Computed values

Crystal & Case & Method & Remark & net Ni growth per cycle at 400 °C [atoms/nm²] & net Si growth per cycle at 400 °C [atoms/nm²] \\
\hline
thermal ALD of NiSi on Ni/Si-terminated NiSi(010) (axes b < a < c) from Ni(acac)2, then SiH3CH3 & doses: 10 Pa for 2 s then 100 Pa for 10 s, with 5 s purges, acac: acetylacetonate & a mean-field microkinetic model on r2SCAN+rVV10//rev-vdW-DF2 (worse than guessing on published processes) & this model missed its lab check; the precursor already loosens a ligand as it lands; the model has no sink for the precursor's carbon, so any that stays limits growth; saturation is unsure, as dense layers rebuild the surface; no growth of NiSi, with solid SiO2 favoured; that may be false, as this functional puts deposition too far uphill & 0.00 & 0.00 \\